{"compound": "ScZrFe4 (311)", "space_group": "No. 216", "method": "r2SCAN meta-GGA", "surface energy [J/m2]": 2.3}
{"compound": "Mg2Ni3Pt (02-21)", "space_group": "No. 166", "method": "r2SCAN meta-GGA", "surface energy [J/m2]": 1.7}